According to SevenNet-l3i5 (machine-learned potential), SmTl [Pm-3m] has an energy of formation of -0.40 eV/atom.
According to GAM, the Au_Ni defect (site 2 of 3) in Ni5Co [Cmmm] (1-in-30 replacement) has a density of states within about 0.4 eV of the Fermi level of 1.343 states/eV per atom, a spin polarisation near the Fermi level of -79.38 %, a net spin moment of the cell of 30.95 μB and a largest spin moment on one atom of 1.946 μB.
At the r2SCAN meta-GGA level, the Fe_Mn defect in Mn2Ti3Zr [P4/mmm] (1-in-8 replacement) shows a substitution energy of -0.28 eV.
At the r2SCAN meta-GGA level, a thin (100)-oriented layer of CsHSe (~10 Å thick, indexed on the ordered crystal's axes) shows an ionization energy of 4.21 eV.
According to DFT (PBEsol), the neutral V_In defect in a sheet of InSiS3 (cell size N_atoms = 30) (remark: doubtful) has a work function of 5.42 eV.
According to DFT-LDA, Zn2Cd2S3Se(11-20) surface [R3m] (thickness t = 8.0 Å) has a calculated band gap of 1.91 eV.
At the DFT (PBEsol) level, BiCaS2Br [C2/m] shows a transverse speed of sound in a polycrystal of 1.942 km/s and an elastic Debye temperature of 216.0 K.
According to r2SCAN meta-GGA, Cu2Pd3AgTa2 [I4/mmm] has a density of states within about 0.4 eV of the Fermi level of 0.512 states/eV per atom.
According to HISS, the (11-20) surface of SrLa2P [R3m] (6.1 Å film) (remark: doubtful: it includes the strain energy of another functional's geometry) has a surface energy of 0.73 J/m2.
At the DFT (PBEsol) level, BiInCuCo(010) surface [Pmc2_1] (thickness t = 16.4 Å) shows a density of states within about 0.2 eV of the Fermi level of 0.803 states/eV per atom.
At the optB88-vdW level, ReTl2Cl2Br4(001) surface [C2/m] (thickness t = 5.9 Å) (remark: not the ground state; doubtful: it includes the strain energy of another functional's geometry) shows a surface energy of 0.20 J/m2.
According to PET-OMat-S (machine-learned potential), Bi2Ti [Fddd] has a bulk modulus of 72 GPa.
At the r2SCAN meta-GGA level, the Al_Sn defect (site 1 of 3) in Sn4Zn3CuBa2 [C222] (1-in-12 replacement) shows a lattice constant a of 6.657 Å, a lattice constant b of 6.619 Å, a lattice constant c of 11.23 Å, a mean distance from the doped site to its 4 nearest neighbours of 2.706 Å and a change in volume per atom of -1.252 %.
According to HSE06 hybrid DFT, SnHf4C2Se [P-6m2] has a density of states within about 0.2 eV of the Fermi level of 0.278 states/eV per atom.
According to DFT (PBEsol), a neutral C vacancy (next to 3 Ti and 3 V) in WTi2VC4 [R-3m] (32-atom cell) has a density of states within about 0.4 eV of the Fermi level of 0.383 states/eV per atom.
At the HSE06 hybrid DFT level, 2H-Si(10-11) surface (H-passivated thin film, t = 4.4 Å) shows a distance between the film's outermost nuclei other than H of 3.511 Å and a shortest distance between two atoms other than H of 2.314 Å.